Calculated properties

Formula & Space group & System & Method & ħω_min of the three N normal modes (frozen host) [meV] & Intermediate ħω of the three localized N modes in a rigid host lattice [meV] & Energy of the highest of the three local vibrational modes of N in a frozen host lattice [meV] \\
\hline
NiSi$_2$ & Fm-3m, cubic & nitrogen trapped by the nickel vacancy, N next to 3 Si & r2SCAN & 40 & 88 & 89 \\